Computed values

1. hexagonal NbSiC2(11-20) surface (P6_3mc), slab thickness = 8.0 Å: PBEsol E_vac − EF 3.86 eV
2. HfTiSi2 (Pmn21), (010) surface, 13.3 Å film: PBE E_vac − EF 2.84 eV